DFT results

a free-standing (011) film of 8 cation layers cut from polar orthorhombic (Pca21) Hf0.5Zr0.5O2 (polar axis c, Hf and Zr in alternate planes, 1×2 cell, with 1 × (O²⁻ added on the positive face and O²⁻ taken off on the negative face) per 75 Å² cell) was studied in r²SCAN+rVV10 (remark: not checked against measurements), where its change from the bulk in the spacing between cation layers 7 and 8 (counted from the polarization's positive face) equals -9.8 %.